Computed values

TASK predicts that a neutral phosphorus vacancy in rhombohedral InB₄N₄P [R3m, #160] (40-atom simulation cell) has a density of states within about 0.4 eV of the Fermi level of 0.087 states/eV per atom.
HISS gives neutral hafnium on the titanium site in trigonal MoTi₂HfN₄ [P3̄m1, #164] (32-atom simulation cell) a density of states within about 0.4 eV of the Fermi level of 0.292 states/eV per atom.
vdW-DF-cx predicts that a neutral Rh interstitial in La6RhSb2 [P31m] (27-atom cell) has a density of states within about 0.4 eV of the Fermi level of 1.062 states/eV per atom.
r2SCAN predicts that a neutral silver vacancy (site 4 of 4) in trigonal InCuAg₄ [P3m1, #156] (24-atom simulation cell) has a density of states within about 0.4 eV of the Fermi level of 0.278 states/eV per atom.
BLYP predicts that palladium on the indium site in fluorite-type In₂Pt (site fraction 1/16) (remark: doubtful) has a density of states within about 0.4 eV of the Fermi level of 0.378 states/eV per atom.
r2SCAN+D3(BJ)-ATM gives a neutral zirconium vacancy (7-fold site) in hexagonal Zr₅Si₄ [P6₃/mcm, #193] (36-atom simulation cell) a density of states within about 0.4 eV of the Fermi level of 0.534 states/eV per atom.
HSEsol gives carbon on the nitrogen site (next to 3 Ta and 3 W) in hexagonal W₃TaN₄ [P6̄m2, #187] (site fraction 1/16) (remark: doubtful: the cell isn't fully relaxed) a density of states within about 0.4 eV of the Fermi level of 0.349 states/eV per atom.
r2SCAN+D3(BJ)-ATM gives Au9Ga2Bi [P6/mmm] a density of states within about 0.4 eV of the Fermi level of 0.280 states/eV per atom.